{"formula": "amorphous InGaZnO4", "case": "O atom (bonded to 2 In and 1 Zn; 3.71 Å from the defect) at an O vacancy holding one H (charge +1; as H on metal; the missing O was bonded to 2 In and 1 Zn; nearest metals In at 2.0 Å, In at 2.2 Å, Zn at 2.6 Å, Ga at 3.4 Å and Ga at 3.6 Å)", "xc": "HSE06 on r2SCAN geometries", "remark": "such values missed their lab check; a learned potential made the glass; includes a lasting rearrangement of the glass", "electric quadrupole coupling constant C_Q of the O-17 nucleus [MHz]": 5.27}
{"formula": "TiN(001)/a-Al2O3/TiN(001) stack with 5.2 extra O atoms per nm²", "case": "O atom (bonded to 2 Al at 1.73 to 1.75 Å with an angle of 145°; 4.1 Å into the amorphous Al2O3 from the electrode's outer plane) in a stack", "xc": "r2SCAN", "remark": "one small model of the interface; the stack has a lower, rebuilt form", "oxygen net charge from Bader partitioning of the ground-state density [e]": -1.68, "increase in electron population on the core-hole atom from states within about 1 eV of the Fermi energy": 0.00}
{"formula": "SiF-covered Si-terminated C54-TiSi2(111)", "case": "1.36 nm² cell", "xc": "RPBE//rev-vdW-DF2", "remark": "not checked against measurements; the surface itself rearranges; at best metastable in rev-vdW-DF2; lies above a mixture of thinner and denser layers in rev-vdW-DF2", "average formation energy per adsorbate at a coverage of 12.5 nm⁻², relative to gas-phase HF, SiH4 and H2 [eV]": -0.59}
{"formula": "gas-phase oxygen atom transfer reaction Co(CO)3 + N2O → CoO(CO)3 + N2", "xc": "PW6B95-D3(BJ)//ωB97X-D3(BJ)", "remark": "the same calculation in ωB97M-V missed its lab check on transition metals' reaction enthalpies", "heat of reaction ΔH at 298 K [kJ mol⁻¹]": -85.2}